DFT results

W2MoS3Se3 [Cm] (+1.5% biaxial strain in the (001) plane) was studied in optB88-vdW, where its energy relative to the unstrained structure equals 6.553 meV/atom and its mean in-plane stress σ_∥ (positive = tensile) equals 3.437 GPa.

Within LDA, ordered Sc₀.₅In₀.₅N [P4/mmm] (ε = +3.6% along [110], all other strain components zero) is found to have an energy relative to the unstrained structure of 14.78 meV/atom and a σ (uniaxial, tension positive) of 10.35 GPa.